First-principles data

Task: estimate the r²SCAN result for the (001) TeO$_2$ surface (C2, #5) (outermost layer a half-occupied layer of O, subsurface O and Te).
Answer: surface energy γ 0.44 J/m^2

Task: estimate the r2SCAN+rVV10 result for the (100) C$_{10}$H$_{18}$O$_4$Sn$_2$ surface (P$\bar{1}$, #2) (outermost layer H (out of H$_3$C$_2$O$_2$), subsurface H$_2$C (out of H$_3$C), H, C, Sn, 2 H, H (out of H$_3$C), H$_4$O, C, H$_3$C, H$_2$C$_2$O$_2$ (out of H$_3$C$_2$O$_2$) and C).
Answer: surface energy γ 0.21 J/m^2

Q: What does r²SCAN give for the (010) AgAuS$_4$ surface (P2/c, #13) (outermost layer Ag, subsurface 2 S)?
A: The surface energy γ is 0.30 J/m^2.

Q: What does r2SCAN+U give for the (10-2) surface of Pb2CrF7 (P21/c) (ending in F over F, F and F)?
A: The surface energy γ is 0.27 J/m^2.

Q: What does r²SCAN give for the (101) SrMg$_9$Al$_2$ surface (I4$_1$/amd, #141) (outermost layer a half-occupied layer of Al, subsurface 2 Mg)?
A: The surface energy γ is 0.80 J/m^2.

Task: estimate the r²SCAN result for the (110) ScCu$_2$Al surface (Fm$\bar{3}$m, #225) (outermost layer ScCu$_2$Al, subsurface ScCu$_2$Al).
Answer: surface energy γ 1.60 J/m^2

Task: estimate the r2SCAN+rVV10 result for the (100) Ga$_2$AlSb$_3$ surface (I$\bar{4}$m2, #119) (outermost layer Ga$_2$AlSb$_3$, subsurface Ga$_2$AlSb$_3$).
Answer: surface energy γ 0.72 J/m^2

Q: What does r²SCAN give for the (0001) Ba$_2$Sr$_3$InAl$_5$ surface (P$\bar{6}$m2, #187) (outermost layer a half-occupied layer of SrIn, subsurface Ba)?
A: The surface energy γ is 0.66 J/m^2.

Q: What does r2SCAN+rVV10 give for the (100) BaIn$_2$P$_2$ surface (P2$_1$/m, #11) (outermost layer In, subsurface P)?
A: The surface energy γ is 0.91 J/m^2.

Q: What does r2SCAN+rVV10 give for the (001) Ag$_2$SiTe$_3$ surface (P2$_1$/c, #14) (outermost layer Ag, subsurface Te)?
A: The surface energy γ is 0.33 J/m^2.

Task: estimate the r²SCAN result for the (10-10) surface of Ba2IrO6 (P63mc) (ending in half a plane of Ba over O).
Answer: surface energy γ 0.62 J/m^2

Task: estimate the r²SCAN result for the (001) MgZrZn$_3$ surface (Cmcm, #63) (outermost layer MgZrZn$_3$, subsurface MgZrZn$_3$).
Answer: surface energy γ 1.48 J/m^2

Q: What does r²SCAN give for the (010) surface of Cu2Nb8O21 (C2/m) (ending in half a plane of Cu over 6 O)?
A: The surface energy γ is 0.78 J/m^2.

Task: estimate the r2SCAN+rVV10 result for the (0001) CaAl2Si2-type BaMg$_2$As$_2$ surface (P$\bar{3}$m1, #164) (outermost layer Mg, subsurface As).
Answer: surface energy γ 0.83 J/m^2

Task: estimate the r²SCAN result for the (001) surface of γ-Ti3O5 (C2/c) (ending in half a plane of Ti over O, O, Ti and O).
Answer: surface energy γ 1.32 J/m^2

Q: What does r2SCAN+rVV10 give for the (001) surface of orthorhombic CsCaI3 (Pnma) (ending in 2 I over I)?
A: The surface energy γ is 0.28 J/m^2.

Task: estimate the r²SCAN result for the (110) ZrMn$_4$Al surface (F$\bar{4}$3m, #216) (outermost layer a half-occupied layer of Mn, subsurface ZrMn$_2$Al).
Answer: surface energy γ 1.67 J/m^2

Task: estimate the r²SCAN result for the (21-34) surface of Y6RuO12 (R-3) (ending in 2 O over Y2O).
Answer: surface energy γ 1.15 J/m^2

Q: What does r²SCAN give for the (100) α-Na$_2$UO$_4$ surface (outermost layer O, subsurface O and Na)?
A: The surface energy γ is 0.60 J/m^2.

Q: What does r²SCAN give for the (100) LiH$_2$PO$_3$ surface (Pna2$_1$, #33) (outermost layer O, subsurface Li)?
A: The surface energy γ is 0.36 J/m^2.

Q: What does r²SCAN give for the (103) BiOSe surface (I4/mmm, #139) (outermost layer a half-occupied layer of Bi, subsurface OSe)?
A: The surface energy γ is 0.52 J/m^2.

Task: estimate the r²SCAN result for the (100) cubic double perovskite Ba$_2$ZnWO$_6$ surface (outermost layer a half-occupied layer of Ba, subsurface O).
Answer: surface energy γ 1.15 J/m^2

Task: estimate the r²SCAN result for the (001) surface of CaFe2P2 (I4/mmm) (ending in half a plane of Ca over P).
Answer: surface energy γ 0.81 J/m^2

Task: estimate the r2SCAN+U result for the (001) CaFe$_2$(P$_2$O$_7$)$_2$ surface (P$\bar{1}$, #2) (outermost layer a half-occupied layer of CaFe, subsurface O).
Answer: surface energy γ 0.96 J/m^2